{"formula": "Ge4S3Se5", "sg": "C2", "case": "-2% biaxial strain parallel to (001)", "xc": "DFT-LDA", "electron effective mass [electron masses]": 0.42}